HSE06@PBE run on LiGaAsCl (space group I212121), at 6 GPa finished: calculated energy band gap = 1.7 eV
PBE run on TaNbWC₃ (space group I4mm, tetragonal) finished: near-Fermi-level density of states (DOS, window half-width ≈ 0.2 eV) = 0.396 states/eV per atom, free-carrier plasma energy averaged over all directions = 7.019 eV, basal-plane Drude plasma energy ħω_p = 7.775 eV, c-axis Drude plasma frequency = 5.185 eV, direction-averaged resistivity scaling figure of merit (ρ_0λ) = 7.237 10⁻¹⁶ Ω m², basal-plane resistivity scaling figure of merit (ρ_0λ) = 6.195 10⁻¹⁶ Ω m²
r2SCAN run on TaNb5C6 (space group P-6) finished: lattice constant a = 5.310 Å, length of lattice vector c = 6.003 Å, crystallographic density D_x = 8.129 g/cm3, mean nearest-neighbour distance = 2.166 Å, shortest Nb–neighbor distance in the first coordination shell = 2.146 Å, maximum first-shell Nb–neighbour separation r_max = 2.218 Å
HSE06 run on Cd₂BiI, two-dimensional crystal (remark: doubtful) finished: ionisation energy = 4.2 eV